DFT results

formula  system  method  Bader charge on the adsorbate (net) [e]  ΔΦ (after minus before adsorption) [eV]  highest-frequency harmonic mode of the adsorbate [cm⁻¹]
NO adsorbed on Ir(111) precovered with 1.9 hfac per nm²  1.61 nm² cell, hfac: hexafluoroacetylacetonate  rev-vdW-DF2  -0.47  0.01  1474